Calculated properties

HISS predicts that an N vacancy plus O close to the interface between Si3N4 and a polar face of GaN (3.9 Å into the GaN from interface 1, the Ga face, (0001), of GaN against Si3N4) (remark: one site in one model; shallow levels aren't counted) has a lowest-energy charge state over the entire GaN bandgap of 1 e.